With HSE06, we obtain for Al on Hf's site next to interstitial H in monoclinic HfO2 [P21/c] (charge +1, spin 1/2, about C1 symmetry, nucleus: H with 1 O at 0.97 Å, part of the defect, 3.09 Å from the atom with the most spin) (remark: a lower, rearranged state exists) a smallest-magnitude principal value of the ¹H hyperfine tensor of -1.52 MHz, an intermediate-magnitude principal value of the ¹H hyperfine tensor of 3.66 MHz and a largest-magnitude principal value of the ¹H hyperfine tensor of -3.99 MHz.
Calculations on the gas-phase reaction In(OMe)3 + H2S → In(OMe)2(SH) + MeOH with r2SCAN-D4//PBE0-D3(BJ) (remark: not checked against measurements) yield a ΔH_298K for the reaction of -68.5 kJ mol⁻¹.